Crystal & Space group & System & Method & Remark & Result & lab value \\
\hline
CoIn & Pm3̄m & (110) slab, 8.7 Å thick film & vdW-DF-cx & - & WF 4.5 eV & - \\
In₃La & Pm3̄m & (111) slab, 11.1 Å thick film & SevenNet-0 (machine-learned potential) & - & surface formation energy 0.5 J/m^2 & - \\
SrBaSi₄ & C222₁ & - & PBE+D3 & doubtful: it includes the strain energy of another functional's geometry & enthalpy of mixing ΔH_mix from the P4332 end members BaSi₂ and SrSi₂ 1.82 meV atom⁻¹ & - \\
Si₂CGe & P3m1 & (112̄0) slab, 6.9 Å thick film & DFT-PBE & - & electron affinity (EA) 4.3 eV & - \\
MgZn4S5 & Imm2 & (100) surface, 3.8 Å film & DFT-r2SCAN & - & IP 6.5 eV & - \\
hexagonal ZnTe & P6₃mc & (112̄0) slab, 4.3 Å thick film & DFT-PBEsol & - & electron affinity (EA) 2.9 eV & ZnTe (cubic, F-43m): electron affinity = 3.5 eV \\
Pb4SnSe5 & I4/mmm & (100) surface, 6.4 Å film & DFT-HSE06 & - & theoretical Eg 0.0 eV & - \\
Ga₃In₄P₆As & Cm & Sn_P defect (site 5 of 6), 1 of 12 replaced & DFT-r2SCAN & - & theoretical width of the largest electronic gap close to EF 0.719 eV; theoretical E_LUMO − E_HOMO 0.000 eV & - \\
B1 ScSb & - & (001) slab, 11.8 Å thick film & DFT-PBEsol & - & WF 4.2 eV & - \\
K₂S & Fm3̄m & (111) slab, 8.3 Å thick film & vdW-DF-cx & - & electron affinity (EA) 0.3 eV & - \\
SnSi3 & P2/m & - & DFT-r2SCAN & - & lattice parameter a 5.720 Å; unit-cell parameter b 4.038 Å; unit cell dimension c 8.067 Å; ρ 3.618 g/cc; mean NN distance 2.418 Å; interaxial angle β in the conventional cell 90.24 ° & - \\
Al2InGa3Sb6 & Cm & (010) surface, 13.1 Å film & DFT-r2SCAN & - & IP 4.8 eV & - \\
monoclinic AlGaO₃ & C2/m & (100) slab, 11.7 Å thick film & DFT-PBE & doubtful: it includes the strain energy of another functional's geometry & surface formation energy 0.6 J/m^2 & - \\
Al6Sb5As & P31m & - & DFT-PBE & doubtful: it includes the strain energy of another functional's geometry & enthalpy of mixing ΔH_mix from the P63mc end members AlSb and AlAs 10.10 meV atom⁻¹ & - \\
AgLi & P3m1 & V_Li× defect (site 1 of 2), 36-atom simulation cell, Ag-rich chemical potentials & BLYP & doubtful: it includes the strain energy of another functional's geometry & defect formation energy 0.4 eV & - \\
rock-salt CsCl & Fm-3m & (110) surface, 12.5 Å film & HSE06+D3(BJ) & - & electron affinity (EA) 1.1 eV & - \\
Pt4Te7S & P3 & Se substituting for Te (site 2 of 3), 1 in 21 & rVV10 & - & ΔE_sub 0.1 eV & - \\
MnFe2Co & P4mm & - & MEAM (force field) & - & G_VRH 64.43 GPa; Young's modulus (Voigt–Reuss–Hill average) 172.4 GPa; C11 207.5 GPa; C12 167.6 GPa; C13 152.3 GPa; C33 241.3 GPa & - \\
orthorhombic NiGe & Pnma & (010) surface, 5.2 Å film & DFT-PBE & - & surface formation energy 1.4 J/m^2 & - \\
Pd₂Pt₄Si₃ & Amm2 & - & AM05 & - & formation energy -0.7 eV per atom & - \\
Al₅Cu₃ & Pmm2 & Ga_Al defect (site 3 of 4), x_Ga = 20% & DFT-PBE & - & lattice parameter a 3.795 Å; unit-cell parameter b 5.703 Å; average distance from the impurity site to the 12 nearest atoms 2.752 Å; relative change in volume per atom 0.628 % & - \\
ZrHfSi₂O₈ & I4̄m2 & V_O× defect (site 1 of 2), 36 atoms/cell & PW91 & - & theoretical width of the largest electronic gap close to EF 2.769 eV; theoretical E_LUMO − E_HOMO 2.769 eV & - \\
Pb₃Ga & P6₃/mmc & Pb_Ga× defect, 24-atom simulation cell, Ga-rich chemical potentials & PET-OMat-S (machine-learned potential) & - & defect formation energy -0.2 eV & - \\
corundum-type In₂O₃ & R3̄c & (0001) slab, 4.9 Å thick film & HSE06@PBE & - & theoretical Eg 2.7 eV & bulk In2O3 (corundum (α), R-3c): optical gap = 3.7 eV \\
NiPt₂Co & Pmmm & (110) slab, 8.7 Å thick film & DFT-PBE & - & surface formation energy 1.7 J/m^2 & - \\
Si₃C₅ & - & 2D form & DFT-PBEsol & doubtful: the cell and its end members may not have kept one structure & ΔE_mix vs. isostructural 2D C and 2D Si 256.3 meV atom⁻¹ & - \\
Zn₂MgO₃ & Imm2 & (010) slab, 19.6 Å thick film & DFT-PBE & - & surface formation energy 0.9 J/m^2 & - \\
Al₃GaP₃As & R3m & (112̄0) slab, 7.8 Å thick film & DFT (LDA) & - & IP 5.7 eV & - \\
GaAs & - & (110) slab, 16.3 Å thick film & HSE06@PBE & - & electron affinity (EA) 4.0 eV & electron affinity = 4.07 eV (single crystal, (110) face, photoelectric threshold minus gap) \\
Zr₃HfCN₃ & R3m & S_N defect (site 2 of 3), 1 of 12 replaced & DFT-r2SCAN & - & ΔE_sub 1.9 eV & - \\
GaInSe₃ & R3c & (112̄0) slab, 6.8 Å thick film & DFT-PBE & - & electron affinity (EA) 5.0 eV & - \\
MnCu5 & P2/m & (001) surface, 6.3 Å film & LDA (VWN) & - & net magnetic moment μ 0.6 μB per atom & - \\